Computed values

| compound | space group | system | functional | remark | ΔE vs. the undeformed cell [meV atom⁻¹] |
|---|---|---|---|---|---|
| AlSc2InO6 | R3, no. 146 | +1.5% biaxial strain parallel to (0001) | LAK | doubtful: it includes the strain energy of another functional's geometry | -10.72 |